Simulation summary

With PBEsol on HSE06 geometries, we obtain for C on B's site next to C on N's site in h-BN [P63/mmc] (at the measured lattice, charge +1, spin 1/2, about C2v symmetry, nucleus: B with 2 N at 1.43 Å and 1 C at 1.54 Å, 1.54 Å from the atom with the most spin, mean of 2 alike) an isotropic ¹¹B hyperfine coupling a of -12.4 MHz, an axial ¹¹B hyperfine coupling b (A∥ = a + 2b) of 0.99 MHz, a quadrupole coupling eQVzz/h of ¹¹B of 3.73 MHz and a net spin on the atom (in its Voronoi cell) of 0.011 electrons.